Computed values

Compound; Symmetry; System; Method; Remark; Result
otherwise Cl-covered Si(001) with a (2×1) reconstruction; -; reaction B2H6(g) → BH3* + BH3(g) (dissociative adsorption) at the two atoms of one dimer (bare Si and bare Si), surface supercell of 2.36 nm²; HSE06-D3(BJ)//r2SCAN+rVV10; not checked against measurements; "E_ads before reaction (negative = bound) -0.53 eV; reaction energy after desorption of the gaseous product, relative to the separated reactants -0.10 eV"
gas-phase reaction PBr3 + NH3 → PBr2(NH2) + HBr; -; -; ωB97M-V//PBE0-D3(BJ); not checked against measurements; "reaction enthalpy at 298 K 0.3 kJ/mol; ΔG (298 K, 1 bar) -2 kJ/mol; ΔG (500 K, 1 bar) -5 kJ/mol; ΔG (700 K, 1 bar) -8 kJ/mol"
interstitial F at the Σ3 (112)[1-10] symmetric tilt grain boundary in CsCl-type RuAl; -; 2.29 solute atoms per nm²; PBEsol + Landauer transport; "the same calculation in r2SCAN missed its lab check on pure metals' clean boundaries; may not be converged"; "impurity-induced excess boundary resistance (resistance × area) 0.275 fΩ m²; resistance-area product 0.898 fΩ m²; ⟨R⟩, average electron reflection probability 55.1 %; Landauer–Büttiker conductance per unit area 0.6140 ×10¹⁵ S/m²"
(001)-(2×1) surface of Si with a Ge surface layer one atom thick, clean away from the reaction site; -; "reaction SiH2* → SiH* + H* (decomposition of an adsorbed fragment; the group's H moves to a surface Ge atom that is bonded to its site) bridging neighbouring atoms of two dimers in one row (Ge and Ge), surface supercell of 2.36 nm²"; r2SCAN+rVV10; "not checked against measurements; the reference surface relaxed to a lower form"; "energy of reaction 0.40 eV; reaction energy for forming the product at the most favorable site found -0.28 eV"
SiClI₃ on Si-terminated HfSi(210) (b < c < a setting); -; -; RPBE//rev-vdW-DF2; "the same calculation in rev-vdW-DF2 missed its lab check on binding energies; an adsorbate has partly split; a pose with a barely broken bond is lower; some starts fell apart, so it may be short-lived"; "Gibbs adsorption energy within the harmonic approximation at 200 °C and 10 Pa 0.28 eV; Gibbs adsorption energy within the harmonic approximation at 300 °C and 10 Pa 0.54 eV; Gibbs adsorption energy within the harmonic approximation at 400 °C and 10 Pa 0.80 eV"
O–Si bond cleavage in adsorbed SiO, leaving O* and Si*, on tetragonal WSi₂(112) with Si termination; -; -; harmonic transition-state theory on r2SCAN+rVV10//rev-vdW-DF2; "the same calculation in rev-vdW-DF2 missed its lab check on barriers; the surface itself rearranges"; log10 k_b (s⁻¹ per site, unit coverages) at 300 °C 9.2
single H trapped at an O vacancy in amorphous In–Ga–O with an In:Ga cation ratio of 1:5; -; averaged over sites; DD-PBE0; "a learned potential made the glass; not checked against measurements"; "lowest E_m for one H jump from metal to metal, charge +1 1.50 eV; easiest single-hop barrier for conversion of metal-bound hydrogen to hydroxyl, charge state +1 1.42 eV"
Mo; Im-3m; free-standing 0.63 nm thick (100) film, 4 atomic layers, with 10.1 N atoms/nm² adsorbed in an ordered layer on the top face; DFT-r2SCAN; "not checked against measurements; magnetic here, unlike the bulk, perhaps spuriously"; E_ads per N atom (vs. ½ N₂, negative = exothermic, ZPE excluded) -1.90 eV
amorphous multicomponent oxide with In, Ga and Zn cations in a mole ratio of 1:3:2; -; "H atom (of a hydroxyl; nearest O at 1.017 and 1.61 Å; its O has Ga at 1.96 Å (which has 4 O), Zn at 1.99 Å (4 O), Zn at 2.14 Å (4 O)) at interstitial H (charge -1; as a hydroxyl; nearest metals Ga at 2.4 Å, Zn at 2.5 Å, Zn at 2.5 Å, Zn at 2.7 Å and Ga at 2.7 Å)"; DFT-r2SCAN; "such values missed their lab check, which had only other elements; a learned potential made the glass; metals trap two of the electrons, and in HSE06 such forms are almost never as stable as charge +1; includes a lasting rearrangement of the glass"; "quadrupolar coupling C_Q(²H) 0.156 MHz; asymmetry parameter η of the electric field gradient tensor 0.04"
single Ru adatom on Cu(111) with Ga in a quarter of its top layer; -; -; transition-state theory on RPBE with r2SCAN+rVV10's prefactor; "not checked against measurements; the added element's arrangement is assumed; the prefactor is assumed, and may be tenfold off"; "atomic exchange rate per path, adatom with surface atom, at 25 °C 39000 s⁻¹; atomic exchange rate per path, adatom with surface atom, at 100 °C 1.4e+06 s⁻¹; atomic exchange rate per path, adatom with surface atom, at 250 °C 8.1e+07 s⁻¹; atomic exchange rate per path, adatom with surface atom, at 400 °C 7.7e+08 s⁻¹"
gas-phase fragmentation of the rearranged CrOF₄⁺ cation to CrOF₃⁺ and atomic fluorine; -; -; ωB97M-V//ωB97X-D3(BJ); "not checked against measurements; the double hybrid and the other functionals disagree; spin-contaminated"; energy of dissociation at 0 K 0.64 eV
gaseous AsOBr3⁻; -; doublet, anion of: tribromooxoarsenic; ωB97X-D3(BJ); -; "Hirshfeld charge on As 0.33 e; Hirshfeld charge on O -0.45 e; Hirshfeld partial charge on each bromine atom -0.30 e; Hirshfeld spin density on As 0.21; Hirshfeld spin density on O 0.03; Hirshfeld spin on each Br 0.26"
interstitial O in amorphous InGaZnO4 of low density (4.75 g/cm³); -; at a site where it rests at charge 0 as a peroxide ion, with O bonded to Zn at 1.95 Å, In at 2.15 Å, and O bonded to Zn at 2.12 Å, In at 2.29 Å, In at 2.31 Å; DFT-r2SCAN; "a learned potential made the glass; not checked against measurements, and a related check on crystals missed; one site in one model"; ε(−2/0) − E_v 0.72 eV
a-SiO₂ with 4.1 F/nm²; -; reaction RuO4 → RuO4 (which only trades O with the surface, and is left with no bond to it), supercell area 1.45 nm², p_gas = 10 Pa; transition-state theory on r2SCAN+rVV10; "this method missed its lab check on sticking probabilities; a product has no bond to the surface, and might desorb; one patch of a glass that a learned potential made; other bonds change too; the slab has a lower form; with estimated vibrations"; "log10 of the site-normalized net reaction rate in s⁻¹ at 150 °C, with competing channels neglected -22.4; log10 of the site-normalized net reaction rate in s⁻¹ at 250 °C, with competing channels neglected -18.1; log10 of the site-normalized net reaction rate in s⁻¹ at 350 °C, with competing channels neglected -15.2; log10 of the site-normalized net reaction rate in s⁻¹ at 450 °C, with competing channels neglected -13.1"
Ru; Fm3̄m; interstitial carbon at an intrinsic stacking fault on the (111) plane; r2SCAN (VASP); -; "Q_Bader(C), lowest-energy fault site -0.8 e; distance from C to its nearest Ru neighbour at the most energetically favourable site in the fault 1.967 Å; carbon Bader net charge away from the fault (bulk-like site) -0.8 e; shortest C–Ru bond length far from the fault 2.022 Å; ΔV_rel at a site remote from the fault plane 7.5 Å³"
antipolar orthorhombic (Pbca) HfO2 with uncompensated vacancies on 1.56% of the O sites; -; clamped to the polar phase's (111) plane at +2% biaxial strain, in its own lowest orientation, Hf32O63 cell; HSE06 on r2SCAN+rVV10 geometries; not checked against measurements; "highest occupied energy level vs. that of the ferroelectric Pca2_1 film, aligned on the anions 0.00 eV; anion-aligned conduction band edge, with the polar Pca21 film's conduction band edge as zero -0.06 eV"